Calculated properties

According to DFT (r2SCAN), an O atom (bonded to 3 Zn; to 4 Zn without the defect; 2.69 Å from the defect) at an O vacancy (charge 0; the missing O was bonded to 4 Zn; nearest metals Zn at 1.6 Å, Zn at 1.7 Å, Zn at 1.9 Å, Zn at 2.4 Å and Zn at 3.1 Å) in amorphous Ga-Zn-O with Ga:Zn = 1:5 (remark: not checked against measurements; a learned potential made the glass; with the core hole its sign may differ) has an initial-state O 1s core-level binding energy shift relative to the O average in the defect-free film of -0.14 eV and a change in the atom's initial-state O 1s binding energy on introducing the defect of -0.30 eV.
At the PW6B95-D3(BJ)//ωB97X-D3(BJ) level, the gas-phase adduct of TaBr4F with HF preceding protonolysis to TaBr3F2 and HBr (calculated as a singlet) (remark: not checked against measurements) shows an enthalpy relative to the separated reactants at 298 K of -25.3 kJ/mol.
According to harmonic transition-state theory on r2SCAN+rVV10//rev-vdW-DF2, the reaction Pt(CH3)2(CO)2* → Pt(CH2)(CH3)(CO)2* + H* on Si-terminated PtSi(011) (axes b < a < c) precovered with 2.5 H per nm² (lateral cell area: 1.58 nm²) (remark: the same calculation in rev-vdW-DF2 missed its lab check on clean surfaces' barriers; may be too fast, as any rise to the separated fragments isn't counted) has a log10(reaction probability per collision from the gas) at 300 °C, site blocking by the layer ignored of -2.0.
According to DFT (r2SCAN), an ordered alloy with S on 1 of 16 Cu sites in Cu (space group Fm-3m) (neutral Cu15S cell of symmetry Im-3m) has a lattice constant a_avg expressed for the parent unit cell of 3.600 Å.
At the hybrid DFT (HSE06) level, interstitial Pt in 4H-SiC (space group P63mc) (4H polytype, charge -1, spin 1/2, about C1 symmetry, nucleus: Si with 4 C at 1.87 to 1.90 Å and 1 Si at 2.54 Å, 2.54 Å from the atom with the most spin) (remark: the isotropic part lacks core polarization) shows an eigenvalue of A(²⁹Si) closest to zero of -31.5 MHz, a ²⁹Si principal hyperfine coupling constant (intermediate in magnitude) of -31.8 MHz and a silicon-29 hyperfine interaction along the principal axis of strongest coupling of -33.3 MHz.
At the rev-vdW-DF2 level, the band of the torsion of OH bonded to Sn (one mode per cell) at the reacting site before the step Sn-O-H* + HfCl4 → Sn-O-HfCl3* + HCl (earlier: SnCl4 binds at O-H and loses Cl as HCl, then H2O replaces the grafted group's Cl with OH, releasing HCl (three times)) on alpha-cristobalite SiO2 (101) surface carrying 4.9 × 10¹⁴ single silanols/cm² (A_cell = 1.6 nm²) (remark: not checked against measurements; less sure, as it couples to atoms that were held) shows an integrated IR absorption intensity per cell, polarised along the surface normal of 0.1 km/mol.
At the hybrid DFT (HSE06) level, Ga vacancy point defect near the junction of GaN(0001) and Al0.5Ga0.5N lattice-coherent with it in the plane (3.5 Å into the Al0.5Ga0.5N from interface 2, the N-face (000-1) of GaN against Al0.5Ga0.5N, site bonded to 4 N) (remark: one site in one model; a broken-symmetry spin state) shows a net magnetic moment (spin only) in charge state +1 of 0.00 μ_B, a d(N–N), shortest across the vacancy in the +1 charge state of 3.56 Å and a maximum Hirshfeld spin moment on a single atom (N), charge state +1 of 0.74 μ_B.
According to CCSD(T)//ωB97X-D3(BJ), the gas-phase dissociative electron attachment e⁻ + SiMe2(OtBu) → SiMe(OtBu) + CH3⁻ (remark: not checked against measurements) has a thermochemical reaction threshold ΔE(0 K) of 2.12 eV.
According to LC-ωPBE-D3(BJ)/SMD//B3LYP-D4, the aqueous cleavage of the Si-O bond of Si(OH)3-OSi(OSiH3)3 (a cluster model of SiO2) by acid hydrolysis with H3O⁺ (3 further explicit waters, etchant at 1 mol/L, associative path) (remark: this method missed its lab check; probably too high, as the hydronium must stay beside the bond) has a ΔG of the reactant complex vs. separated reactants (25 °C) of 33.0 kJ/mol, a G(TS1) − G(separated reactants) for Si–O bond formation with H transfer at 25 °C of 87.4 kJ/mol, a free energy of the adduct intermediate relative to the isolated reactants at 25 °C of 84.4 kJ/mol, a relative Gibbs energy of TS2 (Si-O cleavage and H transfer, 25 °C, separated reactants = 0) of 87.3 kJ/mol and a Gibbs free energy of the product complex relative to the separated reactants at 25 °C of 58.9 kJ/mol.
According to DFT (r2SCAN), the 14 O atoms (those within 4 Å of the defect) at an O vacancy (charge 0; the missing O was bonded to 3 Ga; nearest metals Ga at 1.5 Å, Ga at 1.7 Å, Ga at 2.5 Å, Ga at 3.3 Å and Ga at 3.5 Å) in amorphous In-Ga-Zn oxide (In:Ga:Zn = 1:4:1) (remark: not checked against measurements; a learned potential made the glass) has a mean O 1s ΔBE (initial state, same atoms, defective minus defect-free) of -0.04 eV.
At the DFT (r2SCAN) level, a Ga atom (bonded to 4 O; to 5 O without the defect; 3.21 Å from the defect) at an O vacancy (charge +2; the missing O was bonded to 2 In, 1 Ga and 1 Zn; nearest metals Zn at 2.2 Å, In at 2.3 Å, In at 2.3 Å, Ga at 2.9 Å and Ga at 3.2 Å) in amorphous In-Ga-Zn oxide (In:Ga:Zn = 1:3:2) (remark: not checked against measurements; a learned potential made the glass; without the cell's charged background, about 0.2 eV higher per unit of positive charge; with the core hole its sign may differ) shows an initial-state Ga 1s core-level binding energy shift relative to the Ga average in the defect-free film of 0.29 eV and a change in the atom's initial-state Ga 1s binding energy on introducing the defect of 0.36 eV.
According to PBE0-D3(BJ)//ωB97X-D3(BJ), the gas-phase dissociative electron attachment e⁻ + Cr(CO)5(PF3) → Cr(CO)5⁻ + PF3 (remark: not checked against measurements) has a thermochemical reaction threshold ΔE(0 K) of -0.42 eV.
According to DFT (r2SCAN), the (111) face of BP (space group F-43m) (18.3 Å slab, cut between atomic planes 1.96 Å apart, with B outermost on one side and P on the other, reconstructed in a cell of 3.21 × 5.55 Å, on the side cut with B outermost, for the B atom 0.99 Å below the outermost atom) (remark: may depend on the slab's thickness) has a QTAIM atomic charge of 0.64 e and a nearest-neighbour B-B distance of 1.826 Å.
According to DFT (r2SCAN), a C dopant on a B site in c-BN (net spin moment: 1 μB for charge 0, 0 μB for charge -1) (remark: one charge is never the lowest (negative U)) has a ΔQ (0/-1) of 2.21 amu^½ Å and a peak atomic displacement for the 0/-1 charge-state pair of 0.49 Å.
At the RPBE on rescaled r2SCAN geometries level, the Mo-C pair (Mo on Ru's site and interstitial C) in Ru (space group P63/mmc) (96-site supercell) (remark: not checked against measurements; only an order of magnitude, with no vibrational entropy) shows a log₁₀ Keq for the pairing reaction X + Y ⇌ XY at 100 °C (dilute limit, concentrations normalized per host atom) of 3.4 and a log₁₀ Keq for the pairing reaction X + Y ⇌ XY at 400 °C (dilute limit, concentrations normalized per host atom) of 2.3.
At the DFT (r2SCAN) level, an O atom (bonded to 2 Ga and 1 Zn; 2.82 Å from the defect) at an O vacancy holding one H (charge -1; as H on metal; the missing O was bonded to 2 Ga and 1 Zn; nearest metals Ga at 1.2 Å, Ga at 1.7 Å, Zn at 2.7 Å, Ga at 3.5 Å and Zn at 3.6 Å) in amorphous Ga-Zn-O with Ga:Zn = 1:1 (remark: such values missed their lab check; a learned potential made the glass; metals trap two of the electrons) shows an electric quadrupole coupling constant C_Q of the O-17 nucleus of 5.31 MHz and an EFG asymmetry parameter η of 0.46.